Simulation summary

compound	system	functional	remark	result
on-top (AbA AbA) configuration of parallel double-layer MoS2	compressed along the stacking direction at 1 GPa, stacking written bottom first, anions in caps	r²SCAN+rVV10	not checked against measurements	relative stacking enthalpy (AbA BcB set to zero) 100.12 meV per unit cell; van der Waals gap (distance between facing atomic planes) 3.565 Å
Ge(110) with a single hydrogen atom chemisorbed on each first-layer germanium atom	etch step (*Ge)(*GeH)2GeH + HCl(g) → (*Ge)(*GeH)2GeCl + H2(g) (HCl replacing H), 1.36 nm² slab model	HSE06-D3(BJ)//r²SCAN+rVV10 with a ωB97M-V cluster correction	not checked against measurements	binding energy of the reactant to the surface (negative if bound) -0.14 eV; energy of the separated products relative to the separated reactants -0.68 eV